DFT results

Rh4Ru (R-3m), on the lattice of Rh4Ni
functional: DFT (r2SCAN)
density of states within about 0.2 eV of the Fermi level: 1.094 states/eV per atom

Sc4AsSe3 (No. 65), uniaxial [010] strain of +1.5%
functional: DFT (r2SCAN)
density of states within about 0.2 eV of the Fermi level: 0.489 states/eV per atom
energy relative to the unstrained cell: 2.394 meV/atom
uniaxial stress, positive in tension: 2.544 GPa